Computed values

According to PBEsol, TiCrMo [Imma, #74] has a B_0 of 209 GPa.

At the HSEsol level, Na2PtI6 [R-3, #148] (+1.5% [11-20] uniaxial strain) shows a calculated E_g of 1.62 eV.

At the PBEsol level, RbBrF2 [R-3m, #166] (-2.25% (0001) biaxial strain, out-of-plane dimension fixed) shows a lowest zone-centre optic mode frequency (negative when imaginary) of 71.73 cm^-1, an ε_∞ (isotropic average) of 2.230, a long-wavelength refractive index n_∞ averaged over polarisation directions of 1.493 and a linear birefringence (e-ray index minus o-ray index) of 0.203.

At the PBEsol level, ordered MgS0.75Te0.25 [Cm, #8] shows a formation enthalpy of -1.24 eV/atom.

At the PBEsol level, MnP-type platinum monogermanide (+1.5% biaxial strain parallel to (001)) shows a D(E) averaged from about 0.2 eV below to about 0.2 eV above E_F of 0.239 states/eV per atom, an energy relative to the unstrained structure of 5.130 meV per atom and an average in-plane stress (tensile positive) of 3.412 GPa.

At the HISS level, Sn3S2SeTe3 [R3, #146] shows a calculated E_g of 0.00 eV.

According to HISS, In3BN4 [P-43m, #215] has a calculated E_g of 1.65 eV.

At the PBEsol0 level, RbH2I [Pmmn, #59] (at the lattice parameters of CsH2I) shows a calculated E_g of 5.92 eV.

According to optPBE-vdW, LuCo2Ge2 [Fmmm, #69] has an average volume per atom of 15.5 Å^3/atom.

According to revTPSS, NaGaSnO4 [I-4] (remark: doubtful: it includes the strain energy of another functional's geometry) has a formation enthalpy of -1.63 eV/atom.

At the PET-OMAD-S (machine-learned potential) level, Zn7S2Se3Te2 [R3m, #160] shows a formation enthalpy of -0.60 eV/atom.

According to r2SCAN, Y4Fe4B3C [I4mm, #107] has a theoretical density of 5.526 g cm⁻³, a mean NN distance of 2.279 Å, an a of 4.821 Å, a length of lattice vector c of 16.12 Å, a mean bond length at the B site for 4-fold coordination of 2.080 Å and a mean bond length at the C site for 4-fold coordination of 2.041 Å.